Calculated properties

| formula | space group | system | functional | remark | result |
|---|---|---|---|---|---|
| beta-gallium oxide | C2/m | Mg_Ga–S_O complex, charge +3, on the O site with 3 Ga at 1.84 to 1.94 Å and the Ga site with 6 O at 1.94 to 2.07 Å, atom: S with 2 O at 1.60 to 1.61 Å, 1 Ga at 2.37 Å and 1 Mg at 2.50 Å, part of the defect | r²SCAN ΔSCF | such values missed their lab check, which had only other elements | S 2p BE shift referenced to the sulfur-on-oxygen defect with charge 0 5.66 eV; S 2p initial-state CLS vs. S_O (q = 0) 5.25 eV; final-state relaxation contribution to the S 2p BE shift (reference: S on the O sublattice at charge 0) 0.41 eV |
| zinc blende ZnS | F4̄3m | Vac_S, charge +2, atom: S with 4 Zn at 2.25 to 2.38 Å, 3.8 Å from the defect | r²SCAN ΔSCF | such values missed their lab check, which had only other elements | S 2p core-level shift relative to the perfect crystal 0.88 eV; initial-state S 2p binding-energy shift with respect to the pristine crystal 0.88 eV; screening contribution to the S 2p binding-energy shift with respect to the pristine crystal 0.00 eV |